DFT results

Formula; Space group; System; Theory; Remark; Result
AlN (aluminum nitride); P63mc, no. 186; wurtzite, (0001)[1-100] shear under constant 2 GPa hydrostatic tension, other stress components relaxed, stress and strain relative to the hydrostatic state; PBEsol; -; "Cauchy shear stress τ under 1.4% shear deformation 1.54 GPa; Cauchy shear stress τ under 3.5% shear deformation 3.84 GPa; Cauchy shear stress τ under 7% shear deformation 7.48 GPa; Cauchy shear stress τ under 10.5% shear deformation 10.7 GPa; Cauchy shear stress τ under 14% shear deformation 13.5 GPa; Cauchy shear stress τ under 17.5% shear deformation 15.8 GPa"
MoSi2 (molybdenum disilicide); I4/mmm, no. 139; C11b phase, sheared on the (110) plane in the [1-11] direction at a fixed hydrostatic pressure of −2 GPa, remaining stresses relaxed, stress and strain measured from the hydrostatically loaded crystal; PBEsol; -; "Cauchy shear stress τ under 21% shear deformation 27.9 GPa; Cauchy shear stress τ under 24.5% shear deformation 28.8 GPa; Cauchy shear stress τ under 28% shear deformation 28.3 GPa; Cauchy shear stress τ under 31.5% shear deformation 26.2 GPa"
Si3N4; P63/m; β-Si3N4-type structure, in shear on (01-10) along [0001], other stresses relaxed; PBEsol; -; "Cauchy shear stress τ under 21% shear deformation 17.3 GPa; Cauchy shear stress τ under 22.8% shear deformation 17.8 GPa; Cauchy shear stress τ under 23.6% shear deformation 17.6 GPa"
RuAl; Pm-3m; in shear on (123) along [11-1], other stresses relaxed; PBEsol; past the first instability in r2SCAN; "Cauchy shear stress τ under 21% shear deformation 18.9 GPa; Cauchy shear stress τ under 24.5% shear deformation 19.9 GPa; Cauchy shear stress τ under 25.8% shear deformation 20.0 GPa; Cauchy shear stress τ under 28% shear deformation 19.8 GPa; Cauchy shear stress τ under 31.5% shear deformation 18.5 GPa"
InP (indium phosphide); F-43m, no. 216; ordered alloy with C on 1 of 8 In sites, neutral In7CP8 supercell, space group F-43m, (111)[11-2] shear, all other stress components relaxed; PBEsol; -; "Cauchy shear stress τ under 17.5% shear deformation 1.88 GPa; Cauchy shear stress τ under 17.9% shear deformation 1.87 GPa; Cauchy shear stress τ under 18.4% shear deformation 1.77 GPa; Cauchy shear stress τ under 19.2% shear deformation 1.16 GPa; Cauchy shear stress τ under 21% shear deformation 1.03 GPa"
WSi2 (tungsten disilicide); I4/mmm, no. 139; C11b structure, (110)[1-11] shear, all other stress components relaxed; RPBE; -; "Cauchy shear stress τ under 1.4% shear deformation 2.56 GPa; Cauchy shear stress τ under 3.5% shear deformation 6.33 GPa; Cauchy shear stress τ under 7% shear deformation 12.1 GPa; Cauchy shear stress τ under 10.5% shear deformation 17.1 GPa; Cauchy shear stress τ under 14% shear deformation 21.1 GPa; Cauchy shear stress τ under 17.5% shear deformation 24.0 GPa"
Ge (germanium); Fd-3m, no. 227; ordered alloy with Mg on 1 of 16 Ge sites, neutral Ge15Mg supercell, space group F-43m, (111)[11-2] shear, all other stress components relaxed; PBEsol; -; "Cauchy shear stress τ under 1.4% shear deformation 0.31 GPa; Cauchy shear stress τ under 3.5% shear deformation 0.76 GPa; Cauchy shear stress τ under 7% shear deformation 1.49 GPa; Cauchy shear stress τ under 10.5% shear deformation 2.18 GPa; Cauchy shear stress τ under 14% shear deformation 2.74 GPa; Cauchy shear stress τ under 17.5% shear deformation 3.14 GPa"
Si (silicon); Fd-3m, no. 227; ordered alloy with Al on 1 of 16 Si sites, neutral Si15Al supercell, space group F-43m, (111)[11-2] shear, all other stress components relaxed; PBEsol; -; "Cauchy shear stress τ under 1.4% shear deformation 0.47 GPa; Cauchy shear stress τ under 3.5% shear deformation 1.18 GPa; Cauchy shear stress τ under 7% shear deformation 2.41 GPa; Cauchy shear stress τ under 10.5% shear deformation 3.58 GPa; Cauchy shear stress τ under 14% shear deformation 4.52 GPa; Cauchy shear stress τ under 17.5% shear deformation 5.18 GPa"